DFT results

Within r2SCAN meta-GGA, Pt$_{7}$Pd$_{3}$ in C2/m (remark: metallic, and in good metals electrons carry most of the heat) is found to have a bulk over shear modulus of 3.99, a longitudinal sound speed of 4.16 km/s, a transverse sound speed of 1.80 km/s, a mean sound speed of 2.04 km/s, a Debye temperature of 245 K and a minimum lattice thermal conductivity of 0.71 W/(m K).
SrIrO3 in C2/c was studied in r2SCAN meta-GGA, where its states at the Fermi level equals 0.38 per eV per atom.
Within r2SCAN+rVV10, Ba$_{4}$NTe in C2/c is found to have a nearest neighbours (Ba–N) of 2.48 Å and a nearest neighbours (Ba–Te) of 3.55 Å.
Within r2SCAN meta-GGA, InTi$_{2}$Zr$_{2}$ in I4/mmm is found to have a wavelength (dip in reflectance) of 400 nm and a reflectance (dip in reflectance) of 50 %.